BaSrSi (Pnma), (100) facet, 16.8 Å film by r2SCAN+SOC (remark: doubtful: it includes the strain energy of another functional's geometry) → surface energy per unit area 0.54 J/m²
BaZrAs2O8 (P-3), Si_As, 1 in 6 by TASK → total spin moment m_s of the cell 0.998 μ_B, maximum local spin moment 0.464 μ_B